Simulation summary

crystal & space group & system & method & result \\
\hline
AgHg$_{2}$GaTe$_{4}$ & I-42m, No. 121 & -1.2% (001) biaxial strain & PBEsol & lowest q = 0 optical phonon frequency ν$_{opt}$ (minus sign if imaginary) 24.29 cm^-1 \\
anti-CdI2-type Ta$_{2}$C & - & shear strain of +2.4% between the [11-20] and [1-100] directions & rSCAN & electronic density of states near the Fermi level (within about 0.2 eV) 0.233 states/eV per atom \\
ordered Zr$_{0.25}$Ti$_{0.75}$Si & Cm, No. 8 & -2% uniaxial deformation along [100] & SG4 & volume per atom 15.1 Å³/atom \\
AgLa$_{3}$Y$_{2}$ & P4/mmm, No. 123 & - & mBEEF & electronic density of states near the Fermi level (within about 0.2 eV) 1.535 states/eV per atom \\
Pb4CdS3Se2 & I4mm & +2.25% biaxial strain in the (110) plane & LDA (VWN) & calculated band gap 0.23 eV \\
La$_{3}$BiO$_{6}$ & R-3, No. 148 & - & r²SCAN & ΔE$_{f}$ -3.06 eV/atom \\
TiNbCN & P4mm & - & r²SCAN & ΔE$_{f}$ -1.23 eV/atom \\
Mg3InSc4Ni2 & Amm2 & - & PBEsol & volume per atom 19.4 Å³/atom \\